Calculated properties

Crystal, Space group, Theory, Elastic modulus C33 [GPa], Elastic modulus C44 [GPa], VRH Poisson's ratio, Aggregate compressional wave velocity V_P [km s⁻¹], S-wave velocity of the polycrystalline material [km s⁻¹], θ_D from the mean sound velocity [K]
TaNbInC, "P-3m1, trigonal", DFT-PBEsol, 299.1, 116.5, 0.249, 5.490, 3.172, 421.6